r2SCAN meta-GGA gives the O atom (of those within 4 Å) whose 1s level changes most at an O vacancy holding one H (charge -1; with two electrons trapped on metals) in low-density a-InGaZnO4 (ρ = 5.53 g/cm³) (remark: such values missed their lab check; a learned potential made the glass; some sites may ionize in a larger cell; some sites aren't minima in HSE06; some sites include a lasting rearrangement of the glass; most sites are probably less stable than at charge +1) an average absolute ¹⁷O quadrupole coupling constant C_Q for 24 sites of 4.03 MHz, a ¹⁷O C_Q magnitude (min of 24 sites) of 1.73 MHz, a largest absolute ¹⁷O quadrupole coupling constant C_Q among 24 sites of 6.05 MHz, a 1σ scatter of absolute ¹⁷O C_Q values over 24 sites of 1.45 MHz, a mean absolute nuclear quadrupole coupling constant C_Q of oxygen-17 across the 3 sites bonded to 2 indium and 1 gallium neighbours of 4.83 MHz and a size of the quadrupole coupling C_Q of ¹⁷O (mean over the 6 sites where it's bonded to 1 In, 1 Ga and 1 Zn) of 4.73 MHz. B2GP-PLYP-D3(BJ)//ωB97X-D3(BJ) gives the gas-phase electron-impact dissociative ionization Fe(C2H4)(CO)4 + e⁻ → CO⁺ + Fe(C2H4)(CO)3 + 2e⁻ (remark: not checked against measurements; the double hybrid and the other functionals disagree; a ground state's spin is unsure; spin-contaminated) a thermochemical threshold at 0 K of 17.43 eV. transition-state theory on rev-vdW-DF2//r2SCAN+rVV10 gives the reaction Ru(chd)(CO)3 → C9H7O3Ru* + H* (by C-H scission; Ru(chd)(CO)3 = tricarbonyl(1,3-cyclohexadiene)ruthenium) at a full inhibitor layer of trimethoxy(propyl)silane (bound by Si(nPr)(OMe)3 → SiC6H15O3* + ½ H2; 1.9 per nm²) on clean (0001) facet of Ru (1.57 nm² slab cell, gas phase at 10 Pa) (remark: not checked against measurements; an unconfirmed saddle; the inhibitors move aside, over an unknown barrier; with estimated vibrations) a log10 of the surface reaction rate constant relative to the adsorbed state, k in s⁻¹, T = 250 °C of -4.6. RPBE//r2SCAN+rVV10 predicts that the removal of one surface atom as SiCl2(g) on Si(111) bearing one Cl per top Si atom, following adsorption of 10.4 Cl per nm² (periodic surface cell, 1.15 nm² in area) (remark: not checked against measurements; a rebuilt layer, which a real surface needn't reach; an upper bound) has a removal energy at the easiest site found, with any ligands taken from the surface of 2.15 eV.